Simulation summary

Calculations on Rh on Hf's site in monoclinic HfO2 in P21/c (charge -2, spin 1/2, about C1 symmetry, nucleus: Rh with 5 O at 2.02 to 2.20 Å, part of the defect and with the most spin) with DD-PBE0 on HSE06 geometries (remark: transition-metal guests' couplings missed their lab check; the orbital term is left out, and may be large) yield a ¹⁰³Rh isotropic hyperfine coupling constant A_iso of 39.9 MHz and an anisotropic ¹⁰³Rh hyperfine constant b (A∥ = a + 2b) of -24.5 MHz.